Formula & Space group & Case & Theory & Remark & Result \\
\hline
porous organosilicate glass (SiCOH) with two methyl groups to three Si (modelled as Si27C18O45H54) & - & one H2O molecule & transition-state theory on PBE0-D3(BJ) on r2SCAN+rVV10 geometries & the same calculation in r2SCAN+rVV10 missed its lab check on average over such films; the glass is a bond-switching model; uncertain by an order of magnitude or more; a real film may be far more permeable; in some cells one of the path's saddles is unconfirmed, so the barrier may be too low, or a lower path may be missing & base-10 logarithm of the dilute-gas permeability P in mol/(m s Pa) at 200 °C, median across 5 cells -11.9; base-10 logarithm of the dilute-gas permeability P in mol/(m s Pa) at 400 °C, median across 5 cells -12.2 \\
bare CoSi$_2$(111) slab whose topmost trilayer is Si–Co–Si & - & N atom (in C6H18N3Si; bonded to 2 C and Si, and to Si of the surface; one of 2 alike) of reacted SiH(NMe2)3 (split into C6H18N3Si (on Co and Si) and H (on Co)), adsorbed at a surface density of 0.91 × 10¹⁴ per cm² & r2SCAN ΔSCF on r2SCAN+rVV10 geometries & not checked against measurements; other products may be lower & N 1s XPS chemical shift vs. gas-phase SiH[N(CH3)2]3 (N bonded to 2 C and Si) after adding the surface's pre-adsorption work function 1.15 eV; initial-state part of the N 1s shift (relative to N bonded to 2 C and Si in gaseous SiH(NMe2)3, after adding the adsorbate-free surface's work function) 3.73 eV; final-state (screening) part of the N 1s shift (relative to N bonded to 2 C and Si in gaseous SiH(NMe2)3, after adding the adsorbate-free surface's work function) -2.58 eV \\
gaseous Al(OEt) & - & name: ethoxoaluminium & r2SCAN-D4//ωB97X-D3(BJ) & not checked against measurements & vertical ionization potential 8.52 eV; first adiabatic ionization energy 8.40 eV \\
the first intermediate in the aqueous cleavage of the Si-N bond of Si(NH2)2F-NH2 (a cluster model of silicon nitride) by F⁻ & - & 3 further explicit waters, etchant at 1 mol/L, associative path; at this point: adduct & ωB97M-V/SMD//B3LYP-D4 & - & Wiberg index of the scissile Si–N bond to the leaving group 0.80; central Si atomic charge (IAO) 1.79 e; IAO charge on the leaving N -1.05 e; Wiberg bond index of the newly formed Si–O bond 0.38 \\
h-BN & P63/mmc & C on N's site next to interstitial H, at the measured lattice, charge 0, C3v symmetry, atom: the defect's H, with 1 C as neighbours & r2SCAN meta-GGA & - & Einstein wavenumber ν̃_E in the stiffest direction with the remaining atoms held fixed 2871 cm⁻¹; middle principal Einstein frequency of the atom with the rest of the lattice held fixed 742 cm⁻¹; Einstein wavenumber along the softest principal axis (all other atoms fixed) 739 cm⁻¹ \\
substrate-free Hf$_{0.5}$Zr$_{0.5}$O$_2$ film 6 cation layers thick, cut parallel to the (100) plane of the antipolar Pbca crystal & - & uncapped, strained -1.5% along both in-plane axes, Hf and Zr each occupying every other cation plane, face indexed on a 10.0 × 5.2 × 5.1 Å lattice & r2SCAN+rVV10 & not checked against measurements & mean bond distance from O to its 2 nearest-neighbor cations at the surface where the vacuum level is higher 2.03 angstrom; average Bader charge of O bonded to 2 cations at the surface with the higher vacuum level -1.27 e; mean bond distance from O to its 3 nearest-neighbor cations at the surface where the vacuum level is higher 2.08 angstrom; average Bader charge of O bonded to 3 cations at the surface with the higher vacuum level -1.31 e; mean bond distance from O to its 4 nearest-neighbor cations at the surface where the vacuum level is higher 2.20 angstrom; average Bader charge of O bonded to 4 cations at the surface with the higher vacuum level -1.35 e \\
rock salt AlN with Y on 16.7% of the cation sites & - & stress-free, one quasi-random Al40Y8N48 cell & HSE06 on r2SCAN+rVV10 geometries & not checked against measurements & valence band top measured from that of the wurtzite phase, using anion alignment 0.94 eV; conduction band minimum relative to that of the wurtzite phase, anion-aligned -0.42 eV \\
amorphous InGaZnO4 of low density (5.24 g/cm³) & - & Zn atom (bonded to 4 O; 3.32 Å from the defect) at an O vacancy (charge +2; the missing O was bonded to 1 Ga and 2 Zn; nearest metals Zn at 2.1 Å, Zn at 3.1 Å, Zn at 3.3 Å, Zn at 3.4 Å and In at 3.4 Å) & r2SCAN meta-GGA & not checked against measurements; a learned potential made the glass; includes a lasting rearrangement of the glass; without the cell's charged background, about 0.2 eV higher per unit of positive charge; with the core hole its sign may differ & initial-state chemical shift of the Zn 1s binding energy from its mean in the defect-free film 0.61 eV; change in the atom's initial-state Zn 1s binding energy on introducing the defect 0.56 eV \\
amorphous oxide of In and Zn in the atomic ratio 1:2 & - & In atom (neighbours O at 2.06, 2.08, 2.17, 2.20 and 2.22 Å; nearest metal Zn at 2.91 Å; 3.12 Å from the defect) at interstitial H (charge 0; as H on metal; nearest metals Zn at 1.8 Å, Zn at 1.8 Å, In at 3.0 Å, In at 3.1 Å and Zn at 3.2 Å) & HSE06 on r2SCAN geometries & a learned potential made the glass; the structure isn't a minimum in HSE06; this form is never the stable one in HSE06 & site-projected s spin magnetisation (PAW sphere) -0.001 electrons; p-orbital spin population in the atom's PAW sphere -0.001 electrons; spin-up minus spin-down d occupation in the atom's PAW sphere 0.000 electrons \\
gas-phase reaction SiMe2(OMe)2 + HF → SiMe2F(OMe) + MeOH & - & - & CCSD(T)//PBE0-D3(BJ) & not checked against measurements & enthalpy of reaction at 298 K -40.3 kJ/mol \\
Al & Fm-3m & Ga on Al's site at the intrinsic stacking fault on (111) & r2SCAN meta-GGA & not checked against measurements & segregation energy at the site closest to the fault plane (negative = bound) -0.030 eV \\
asymmetric 37° GB in hcp Ru with ($\bar{1}$ $\bar{1}$ 2 1) of one grain parallel to ($\bar{1}$ 1 0 0) of the other & - & - & DFT (PBEsol) & not checked against measurements & grain boundary energy (γ$_{gb}$) 2.43 J m-2 \\
dissociative attachment process e + RhO(OH)$_2$ → O + Rh(OH)$_2$⁻ in the gas phase & - & - & B2GP-PLYP-D3(BJ)//ωB97X-D3(BJ) & not checked against measurements & thermochemical threshold E$_{th}$(0 K) 2.14 eV \\
β-Ga$_2$O$_3$:Mo (C2/m, [Mo] = 6.3×10²⁰ cm⁻³, on 1.67% of Ga sites) & - & periodic neutral impurity centers, 6 O in the first coordination shell, pristine r2SCAN lattice vectors, non-SOC calculation & LAK on r2SCAN geometries & not checked against measurements & valence-band shift ΔE$_v$ relative to the undoped crystal, aligned at the host cores -0.013 eV; unfolded spectral weight of the valence band maximum 99 %; atom-projected weight of Mo at the valence band edge E$_V$ 0.0 %; E$_v$(minority spin) − E$_v$(majority spin) 0.008 eV; doping-induced conduction band edge shift (aligned at the host cores) 0.055 eV; fraction of spectral weight preserved at the conduction band edge 98 % \\
AuAl & P21/m & interstitial Au, cell with β = 92° & RPBE + transition-state theory with r2SCAN vibrations & the same calculation in r2SCAN missed its lab check on diffusion in compounds & log10 of the defect diffusion coefficient D$_d$ in cm²/s at 300 °C across (100) -8.6 \\
amorphous In-Ga-Zn-O (In:Ga:Zn = 3:2:1) & - & O atom (bonded to 2 Ga and 1 Zn; 3.10 Å from the defect) at an O vacancy (charge +2; the missing O was bonded to 3 In and 1 Ga; nearest metals Ga at 2.1 Å, In at 2.3 Å, In at 2.4 Å, In at 2.8 Å and Zn at 2.9 Å) & r2SCAN meta-GGA & such values missed their lab check; a learned potential made the glass; includes a lasting rearrangement of the glass & ¹⁷O quadrupole coupling constant (C_Q) -3.65 MHz; asymmetry parameter η of the electric field gradient tensor 0.69 \\
gas-phase EI fragmentation GeF$_2$Br$_2$ + e⁻ → [GeFBr$_2$]⁺ + F + 2e⁻ & - & - & ωB97M-V//ωB97X-D3(BJ) & not checked against measurements & thermochemical threshold E$_{th}$(0 K) 13.59 eV \\
amorphous In-Ga-Zn oxide (In:Ga:Zn = 1:3:6) & - & H atom (neighbours Zn at 1.69 Å (which has 3 O), Zn at 1.70 Å (3 O); nearest O at 2.54 and 2.56 Å) at interstitial H (charge -1; as H on metal; nearest metals Zn at 1.7 Å, Zn at 1.7 Å, Ga at 2.6 Å, Zn at 2.7 Å and Ga at 3.0 Å) & LAK on r2SCAN geometries & such values missed their lab check, which had only other elements; a learned potential made the glass; usually not the lowest form at this charge & ²H quadrupolar coupling constant (C_Q) 0.053 MHz; asymmetry parameter η of the electric field gradient tensor 0.50 \\
gaseous FeF3 & - & name: iron trifluoride & binary-encounter-Bethe (BEB) theory on Hartree-Fock orbitals with an ωB97M-V threshold & not checked against measurements; Hartree-Fock's electronic state may differ from DFT's & total electron-impact ionization cross section at 15 eV 0.0698 Å²; total electron-impact ionization cross section at 20 eV 0.620 Å²; total electron-impact ionization cross section at 30 eV 2.29 Å²; total electron-impact ionization cross section at 50 eV 4.22 Å²; total electron-impact ionization cross section at 70 eV 5.11 Å²; total electron-impact ionization cross section at 100 eV 5.61 Å² \\
otherwise bare InP(001)-(2×4) with surface heterodimers & - & reaction C2H5* → H* + C2H4(g) (β-hydride elimination; the group's β H atom goes to a surface P atom that is bonded to its site) at the two atoms of one dimer (In-C2H5 and bare P), 2.77 nm² surface cell & RPBE//r2SCAN+rVV10 & not checked against measurements & reaction energy including product desorption 0.49 eV; reaction energy with products still adsorbed 0.79 eV; E$_{des}$ of the gaseous product -0.30 eV \\
polar orthorhombic (Pca21) Hf0.5Zr0.5O2 with Al on 6.25% of the cation sites, Ce on 3.12% of the cation sites and compensating vacancies on 1.56% of the O sites & - & stress-free, one quasi-random Zr15Hf14Al2CeO63 cell, uniform polarization reversal with the polar and spacer layers swapping roles & r2SCAN+rVV10 & not checked against measurements & polarization reversal barrier 45.3 meV per formula unit; energy difference between the reversed and initial states at fixed dopant positions 16.3 meV per formula unit; P$_s$ = ΔP/2 along the c axis 46.7 μC/cm2 \\
Si-terminated (021) surface of C49-TiSi$_2$ containing one B-on-Ti point defect at a depth of 4.2 Å & - & axes a < c < b, B relaxes off the site & rev-vdW-DF2 & the real surface would probably be partly covered by its own adatoms; metastable, as a structure with a displaced host atom lies lower & h_B above the clean-surface top atomic plane -2.88 angstrom; B offset from the lattice site 1.47 angstrom; closest boron–silicon contact distance 1.96 angstrom; closest boron–titanium contact distance 2.24 angstrom; Bader charge on B -1.62 e; max. host atom displacement 0.18 angstrom \\
a-WO$_3$ with 4.1 OH/nm² (W native oxide model) & - & reaction [C5H13O2Si]* + Ru(tmm)(CO)3 → [C5H13O2Si]Ru(tmm)(CO)2* + CO (Ru(tmm)(CO)3 = tricarbonyl(trimethylenemethane)ruthenium) at a full inhibitor layer of trimethoxy(propyl)silane (bound by Si(nPr)(OMe)3 + H* → SiC5H13O2* + CH4O; 2.0 per nm²), 1.46 nm² supercell & r2SCAN+rVV10 & not checked against measurements; an unconfirmed saddle; one patch of a glass that a learned potential made & transition-state level, with the zero of energy at the separated reactants 1.39 eV; activation barrier from the adsorbed state 1.94 eV \\
silicon carbide (SiC) & P6$_3$mc, hexagonal & 4H, equibiaxial tensile strain in the (0001) plane, out-of-plane stress relaxed & DFT (PBEsol) & - & mean in-plane true stress σ$_∥$ (biaxial ε = 0.8%) 4.62 GPa; mean in-plane true stress σ$_∥$ (biaxial ε = 2%) 11.0 GPa; mean in-plane true stress σ$_∥$ (biaxial ε = 4%) 20.2 GPa; mean in-plane true stress σ$_∥$ (biaxial ε = 6%) 27.7 GPa; mean in-plane true stress σ$_∥$ (biaxial ε = 8%) 33.7 GPa; mean in-plane true stress σ$_∥$ (biaxial ε = 10%) 38.4 GPa \\
added Co atom in a-SiO$_2$ & - & in the 0 charge state, mean over the most stable site of each cell & DD-PBE0 on r2SCAN geometries & not checked against measurements; a learned potential made the glass; an electronic state is unsure; this method may prefer other sites & dissolution energy with respect to a free Co atom -0.13 eV \\
Ge(100)-(2×1):H with one H per dimer atom & - & etch step (*Ge)2(*GeH)GeH + HF(g) + NH3(g) → (*Ge)2(*GeH)GeF + H2(g) + NH3(g) (HF replacing H, with NH3 as the proton's relay), 1.28 nm² surface cell & HSE06-D3(BJ)//r2SCAN+rVV10 with a ωB97M-V cluster correction & not checked against measurements & energy change on co-adsorbing the two unreacted molecules (negative means bound) -0.89 eV; net energy change from isolated reactants to isolated products -0.29 eV; ΔE (separated reactants → adsorbed products) -0.77 eV; product desorption energy (total for both gas molecules) 0.49 eV \\
Ir(C2H4)2Cp adsorbed on Si-terminated IrSi(011) (axes b < a < c) & - & - & detailed balance with unit sticking on r2SCAN+rVV10//rev-vdW-DF2 & the same calculation in rev-vdW-DF2 missed its lab check on binding energies; an adsorbed state has a lower form, perhaps behind a barrier & common logarithm of the desorption rate coefficient k$_{des}$ in s⁻¹ at 200 °C 4.3; common logarithm of the desorption rate coefficient k$_{des}$ in s⁻¹ at 300 °C 6.7; common logarithm of the desorption rate coefficient k$_{des}$ in s⁻¹ at 400 °C 8.3 \\
bare W(110) as against amorphous SiO$_2$ with 4.1 × 10¹⁴ OH/cm² & - & initial uptake of (cyclopentadienyl)tris(dimethylamido)hafnium after the inhibitor 1,3-dimethylimidazol-2-ylidene (100 Pa; a layer with a one-molecule gap in each cell wherever it stays, which leaves SiO2 with none), precursor supplied at 10 Pa & transition-state theory on r2SCAN+rVV10 (no better than guessing on published processes) & this method missed its lab check on sticking probabilities; first steps on ideal surfaces, not a film's selectivity; one patch of a glass that a learned potential made; the slab has a lower form; this approach missed its lab check on selectivity; uptake on SiO2 may be too high; uptake on W(110) is rough & log10 of the ratio of the uptake rate on W(110) to that on SiO$_2$ at 150 °C -0.4; log10 of the ratio of the uptake rate on W(110) to that on SiO$_2$ at 250 °C -2.3; log10 of the ratio of the uptake rate on W(110) to that on SiO$_2$ at 350 °C -3.6 \\
monoclinic (P21/c) HfO2 with Al on 12.5% of the cation sites, Ce on 6.25% of the cation sites and compensating vacancies on 3.12% of the O sites & - & stress-free, one quasi-random Hf26Al4Ce2O62 cell & DFT (PBEsol) & not checked against measurements & E − E_Pca2_1 -53.8 meV per formula unit \\
Al-decorated Σ5 (210)[001] symmetric tilt GB in face-centred cubic Rh & - & substitutional solute on the Rh site, 6.19 atoms nm⁻² & r2SCAN + Landauer transport & this method missed its lab check on pure metals' clean boundaries; may not be converged & ΔRA relative to the clean boundary 0.456 fΩ m²; specific resistance 0.764 fΩ m²; R̄ 64.3 %; Landauer conductance divided by cross-sectional area 0.8413 ×10¹⁵ S/m² \\
gaseous H2S & - & name: hydrogen sulfide & ωB97M-V without VV10//ωB97X-D3(BJ) & not checked against measurements & static electronic polarizability (α$_{xx}$ + α$_{yy}$ + α$_{zz}$)/3 3.68 Å³ \\
Cl atom loss from gaseous MoCl$_3$ to form MoCl$_2$ & - & - & ωB97M-V//ωB97X-D3(BJ) & not checked against measurements & bond strength (BDE, 0 K) 3.93 eV \\